Simulation summary

1. V7Sn [I4/mmm]: r2SCAN compression modulus 146 GPa
2. K(HF)(H2PO4) [P21/c]: r2SCAN compression modulus 22 GPa
3. rock-salt scandium arsenide [Fm3̄m]: r2SCAN compression modulus 92 GPa
4. Au₃Zn₇ [C2/m]: r2SCAN compression modulus 116 GPa
5. CoFe₂V₃(PO₄)₆ [P1]: r2SCAN+U compression modulus 138 GPa
6. Ni(BF4)2 [C2/c]: r2SCAN+U+rVV10 compression modulus 14 GPa
7. Ge₃As₂Te₆ [R3̄m]: r2SCAN+rVV10 compression modulus 41 GPa
8. ScWN₃ [P2₁/m]: r2SCAN compression modulus 101 GPa
9. Y₄AgGa₃ [P4/mmm]: r2SCAN compression modulus 71 GPa
10. VNi₂Ir [I4̄m2]: r2SCAN compression modulus 272 GPa
11. La₄PtSn₃ [Pmm2]: r2SCAN compression modulus 61 GPa
12. GeIrTe [P21/c]: r2SCAN compression modulus 134 GPa
13. Ba4Ru2WO12 [R3m]: r2SCAN compression modulus 114 GPa
14. Zr₂Mo₃Mn [R3̄m]: r2SCAN compression modulus 168 GPa
15. MnAu₅Bi [P4/mmm]: r2SCAN compression modulus 107 GPa
16. La3CdAlS7 [P63]: r2SCAN compression modulus 58 GPa